Calculations on a (112) slab of Ca₄Ga₆O₁₂(O₂) (space group Cmc2₁) with r2SCAN (remark: perhaps lowered by a distortion) yield a γ_surf of 1.20 J/m².
Calculations on a (001) slab of LiCa₂ICl₃F (space group P1̄) with r2SCAN+rVV10 yield a γ_surf of 0.07 J/m².
Calculations on a (201) slab of Mg₂In₂O₅ (space group Pbam) with r2SCAN (remark: may be polar) yield a γ_surf of 1.61 J/m².
Calculations on the (301) surface of Li2Ag8Pb5Mg5S20 (space group I-4) with r2SCAN (remark: perhaps lowered by a distortion) yield a γ_surf of 0.46 J/m².
Calculations on a (011̄1) slab of Mg₃TeSe₂ (space group P3̄m1) with r2SCAN yield a γ_surf of 0.38 J/m².
With r2SCAN, we obtain for the (10-10) surface of FeTa2N3 (space group P63/mmc) a γ_surf of 2.30 J/m².
Calculations on a (001) slab of Sr₂₉La₂O₃₂ (space group I4/mmm) with r2SCAN yield a γ_surf of 0.61 J/m².
With r2SCAN, we obtain for a (001) slab of TaZn₂Al (space group P4/mmm) a γ_surf of 2.05 J/m².
Calculations on a (11̄0) slab of LaAlI₆ (space group P1̄) with r2SCAN yield a γ_surf of 0.07 J/m².
With r2SCAN, we obtain for the (010) surface of Cs2InGaSe4 (space group C2) a γ_surf of 0.10 J/m².
With r2SCAN, we obtain for a (310) slab of Nb₅Re₃ (space group Im3̄m) a γ_surf of 3.33 J/m².
Calculations on a (001) slab of FePd₅ (space group Cmmm) with r2SCAN yield a γ_surf of 1.77 J/m².
With r2SCAN, we obtain for a (011̄8) slab of CsLa₃SnTe₃ (space group R3m) (remark: may be polar) a γ_surf of 0.40 J/m².
Calculations on a (0001) slab of Fe₅Si₃ (space group P6₃/mcm) with r2SCAN yield a γ_surf of 1.84 J/m².
Calculations on a (110) slab of Ni₅Al₂O₈ (space group Immm) with r2SCAN+U (remark: may be polar) yield a γ_surf of 1.26 J/m².
With r2SCAN, we obtain for a (101̄0) slab of Ba₇Cl₂F₁₂ (space group P6̄) a γ_surf of 0.51 J/m².
With r2SCAN, we obtain for a (113) slab of LiNiSn (space group Pmmn) (NSP calculation) a γ_surf of 0.72 J/m².
With r2SCAN+rVV10, we obtain for a (211) slab of ordered Rb₀.₅K₀.₅Sn (space group I4₁/acd) (remark: perhaps lowered by a distortion) a γ_surf of 0.36 J/m².
With r2SCAN, we obtain for the (321) surface of Ni4Zn3Ge (space group Im-3m) (no spin) a γ_surf of 1.61 J/m².
Calculations on a (010) slab of Ba₄SrAs₄ (space group Cmce) with r2SCAN yield a γ_surf of 0.56 J/m².
With r2SCAN+rVV10, we obtain for a (116) slab of chalcopyrite MgGeSb₂ a γ_surf of 0.62 J/m².
Calculations on the (100) surface of SrGeOSe2 (space group P212121) with r2SCAN+rVV10 yield a γ_surf of 0.65 J/m².
Calculations on a (001) slab of Ti₄Al₂Sb (space group P4/nmm) with r2SCAN yield a γ_surf of 0.92 J/m².
With r2SCAN, we obtain for the (012) surface of LiAgGa2O4 (space group Pc) a γ_surf of 1.20 J/m².